- clean Si(111)-2 × 2 bearing adatoms, band of the bend of SiH bonded to two Cl and Si (the higher in wavenumber of 2 such; one mode per cell) at the reacting site after the step SiH2Cl2(g) → SiHCl2* + H* (at an adatom and the nearest rest atom (bare Si and bare Si)), 1.5 nm² cell: r2SCAN+rVV10 (remark: not checked against measurements; the product may have lower forms) infrared intensity (per cell, field normal to the surface) 0.4 km/mol
- Ru(0001) with 0.25 ML of O in hcp hollows, (2×2), band of the rock of CH3 bonded to Si (the highest in wavenumber of 3 such; 3 modes per cell) at the reacting site after the step SiMe3(NMe2) → SiMe3* + NMe2*, 1.0 nm² cell: rev-vdW-DF2 (remark: not checked against measurements; the product may have lower forms) infrared intensity (per cell, field normal to the surface) 70 km/mol